DFT results

[DFT-r2SCAN] Ba₅SnIr₄O₁₈ [P1, no. 1]: volume per atom = 15.9 Å^3/atom
[r²SCAN+D4] Si4TeS3 [P-1]: volume per atom = 21.4 Å^3/atom
[DFT-r2SCAN] LaTiO₂N [I2₁2₁2₁, no. 24]: volume per atom = 12.3 Å^3/atom
[DFT-r2SCAN] Sr23PbHf4O32 [Cmmm]: volume per atom = 17.4 Å^3/atom